Simulation summary

We ran r2SCAN meta-GGA on Ti4AuAsO2 [P-6m2] and found that its electronic DOS in a window of about ±0.2 eV centered on the Fermi energy is 0.448 states/eV per atom.
When HfZrAl4 [F-43m] is calculated with DFT (PBEsol), the electronic DOS in a window of about ±0.2 eV centered on the Fermi energy is 0.356 states/eV per atom.